First-principles data

We ran DFT-r2SCAN on Ba2Ag3Au4In (P-4m2) and found that its interband contribution to ε2 at 0.5 eV is 34, its interband contribution to ε2 at 0.75 eV is 28, its interband contribution to ε2 at 1 eV is 40, its interband contribution to ε2 at 1.25 eV is 28, its interband contribution to ε2 at 1.5 eV is 21 and its interband contribution to ε2 at 2 eV is 16.
We ran r2SCAN+rVV10 on BaPtAs (I4_1md, tetragonal) and found that its interband contribution to ε2 at 3 eV is 6.4 and its interband contribution to ε2 at 5 eV is 6.6.
When Y2BiAs (R-3m, rhombohedral) is calculated with r2SCAN+rVV10, the interband contribution to ε2 at 3 eV is 13 and the interband contribution to ε2 at 5 eV is 9.9.
We ran DFT-r2SCAN on Y4NiPt3 (Pm, monoclinic) and found that its interband contribution to ε2 at 3 eV is 12 and its interband contribution to ε2 at 5 eV is 7.5.